Simulation summary

| crystal | functional | remark | enthalpy of activation at 298 K (one step, relative to separated reactants) [kJ mol⁻¹] |
|---|---|---|---|
| gas-phase reaction RuCpEt(CO)2 + NH3 → RuEt(NH2)(CO)2 + CpH | CCSD(T)//ωB97M-V | not checked against measurements; the saddle lies below the separated products; the barrier from the reactants' complex may be much higher | 171.3 |